When an O atom (of a hydroxyl; neighbours Zn at 2.07 Å (which has 4 O), In at 2.17 Å (6 O), In at 2.29 Å (6 O); H at 0.991 Å; 0.99 Å from the defect) at interstitial H (charge -1; as a hydroxyl; nearest metals In at 2.5 Å, In at 2.5 Å, In at 2.8 Å, Zn at 2.8 Å and In at 3.0 Å) in amorphous InGaZnO4 (cooled at 270 K/ps) is calculated with r2SCAN ΔSCF (remark: a learned potential made the glass; metals trap two of the electrons, and in HSE06 such forms are almost never as stable as charge +1; without the cell's charged background, about 0.2 eV higher per unit of positive charge), the core-level O 1s binding-energy shift (relative to its element's mean in the defect-free film) is 1.22 eV.
When an O atom (in C2H6HfO2; bonded to C and Hf; accepting an H bond from O; one of 2 alike) of the adsorbed product of the step O-H* + O-Hf(OMe)3* → (O)2Hf(OMe)2* + MeOH (earlier: Hf(OMe)4 monomer binds at O-H and loses OMe as MeOH) on amorphous SiO2 with 4.1 OH groups/nm² (areal coverage of 0.69 per square nanometer) is calculated with r2SCAN ΔSCF on r2SCAN+rVV10 geometries (remark: not checked against measurements; one small patch, and a learned potential made the glass; the surface is metastable, as it has a lower form; the product may have lower forms), the core-level O 1s binding-energy shift (relative to O bonded to C and Hf in gaseous Hf(OMe)4) is 0.59 eV, the initial-state part of the O 1s shift (relative to O bonded to C and Hf in gaseous Hf(OMe)4) is 1.17 eV and the final-state (screening) part of the O 1s shift (relative to O bonded to C and Hf in gaseous Hf(OMe)4) is -0.58 eV.
When oxygen-site sulfur in monoclinic HfO2 (charge +2, on the O site with 3 Hf at 2.04 to 2.14 Å, atom: O with 1 S at 1.72 Å and 3 Hf at 2.15 to 2.27 Å, 1.7 Å from the defect) is calculated with r2SCAN ΔSCF (remark: such values missed their lab check), the core-level O 1s binding-energy shift (relative to the same site in the perfect crystal) is 2.55 eV, the core-level O 1s binding-energy shift (relative to the mean over O's sites in the perfect crystal) is 2.30 eV, the initial-state part of the O 1s shift (relative to the same site in the perfect crystal) is 2.74 eV and the final-state (screening) part of the O 1s shift (relative to the same site in the perfect crystal) is -0.19 eV.
We ran HSE06 ΔSCF on r2SCAN geometries on an O atom (of a hydroxyl; neighbours Zn at 1.99 Å (which has 4 O), Zn at 2.03 Å (5 O); H at 0.969 Å; 0.97 Å from the defect) at interstitial H (charge -1; as a hydroxyl; nearest metals Zn at 2.4 Å, Zn at 2.4 Å, Ga at 3.1 Å, In at 3.4 Å and Ga at 3.4 Å) in a-In–Ga–Zn–O with cation ratio In:Ga:Zn = 1:1:4 (remark: a learned potential made the glass; metals trap two of the electrons, and in HSE06 such forms are almost never as stable as charge +1; without the cell's charged background, about 0.2 eV higher per unit of positive charge) and found that its core-level O 1s binding-energy shift (relative to its element's mean in the defect-free film) is 0.58 eV.
We ran LAK ΔSCF on r2SCAN geometries on an O atom (neighbours In at 2.06 Å (which has 4 O), Ga at 2.14 Å (5 O), In at 2.19 Å (5 O), Zn at 2.28 Å (5 O); 2.59 Å from the defect) at an O vacancy (charge +2; the missing O was bonded to 3 In and 1 Ga; nearest metals In at 2.2 Å, In at 2.4 Å, Ga at 2.6 Å, In at 2.8 Å and In at 3.8 Å) in a-In–Ga–Zn–O with cation ratio In:Ga:Zn = 4:1:1 (remark: not checked against measurements; a learned potential made the glass; without the cell's charged background, about 0.2 eV higher per unit of positive charge) and found that its core-level O 1s binding-energy shift (relative to its element's mean in the defect-free film) is 0.69 eV.
We ran r2SCAN ΔSCF on HSE06 geometries on an O atom (bonded to 2 Si at 1.64 to 1.66 Å with an angle of 141°; 4.2 Å from the defect's centre; 0.1 Å into the Si from the interface) at a Si dangling bond (backed by three Si) (charge -1; 0.3 Å into the Si from the interface) in a stack of HfSiO4-on-silicon system with (001) substrate orientation (remark: atoms' shifts narrowly missed their lab check; one small model of the interface; includes this model's interface dipole) and found that its core-level O 1s binding-energy shift (relative to the mean line inside the amorphous HfSiO4 without the defect) is -0.69 eV.